Calculated properties

* gaseous Ga(SiH3)2, name: bis(silyl)gallium: ωB97X-D3(BJ) Ga–Si distance (center to ligand) 2.415 angstrom, angle subtended at Ga by two Si atoms 126 deg
* silylation channel of the gas-phase Ga(CH3)3 + Si2H6 reaction leading to Ga(SiH3)(CH3)2 + SiH3CH3: ωB97X-D3(BJ) Ga-Si bond length in the first product (bond formed by the reaction) 2.40 angstrom, Ga-Si Mayer BO (bond formed, product 1) 0.92, Hirshfeld stockholder charge on the first product's gallium atom 0.43 e, new Si–C bond length in the second product 1.87 angstrom, Si–C Mayer bond order in the second product (new bond) 1.10, charge on the silicon centre in the second product by Hirshfeld partitioning 0.31 e